DFT results

[r2SCAN+rVV10//rev-vdW-DF2] cyclo[CH2CH2CH2CH2CH2CH] adsorbed on Ru(10-11) (remark: the same calculation in rev-vdW-DF2 missed its lab check): formation energy (against CH4(g) and H2(g)) = 3.72 eV
[r2SCAN+rVV10//rev-vdW-DF2] incoming H atom adsorbed on Mo(321) with 13.5 H per nm² already on the surface, lateral cell area: 1.11 nm² (remark: the same calculation in rev-vdW-DF2 missed its lab check on clean surfaces): formation energy (against H2(g)) = -0.52 eV, change in adsorption energy from the clean surface (positive if weaker) = 0.37 eV
[hybrid DFT (HSE06)] one F atom replacing one O atom in a-InGaZnO4 at a reduced density of 5.24 g/cm³, O position with first-shell Zn at 2.02, 2.04 Å and In at 2.22, 2.23 Å in the undefected host, E_F at the CB minimum, (1/2)F2 and (1/2)O2 as energy references (remark: a learned potential made the glass; not checked against measurements; one site in one model): formation energy (charge +1) = -0.93 eV, formation energy (charge -1) = 0.10 eV
[rev-vdW-DF2] N* on Rh(111) (remark: this method missed its lab check): formation energy (against NH3(g) and H2(g)) = 0.35 eV